Calculations on the initial uptake of MoO2Cl2 after the inhibitor HCOOH (100 Pa; a layer with a one-molecule gap in each cell wherever it stays) on Mo(110) (bare) against a-Si₃N₄ terminated by NH₂ at 4.3 per nm² and NH at 4.3 per nm² (precursor at 10 Pa) with transition-state theory on r²SCAN+rVV10 (no better than guessing on published processes) (remark: this method missed its lab check on sticking probabilities; first steps on ideal surfaces, not a film's selectivity; one patch of a glass that a learned potential made; the slab has a lower form; this approach missed its lab check on selectivity) yield a lg of the substrate-to-substrate uptake rate ratio, Mo(110) divided by Si₃N₄, T = 250 °C of 4.7.